First-principles data

An N atom (in BCl2H5HfN3; bonded to 2 H, B and Hf) of the adsorbed product of the step Hf-N-H* + BCl3 → Hf-N-BCl2* + HCl (earlier: HfCl4 binds at N-H and loses Cl as HCl, then NH3 replaces the grafted group's Cl with NH2, releasing HCl (three times)) on (0001) face of beta-Si3N4 bearing 6.0 NH2 and 6.0 NH species per square nanometre (adsorbed at an areal density of 0.67/nm²) was studied in PBEsol ΔSCF on r2SCAN+rVV10 geometries (remark: its lab check passed, but had no case like this; the product may have lower forms), where its N 1s binding energy (referenced to the vacuum level of the adsorbate-free surface, calibrated to one measured line) equals 402.49 eV and its XPS chemical shift of N 1s from the substrate component equals 1.94 eV.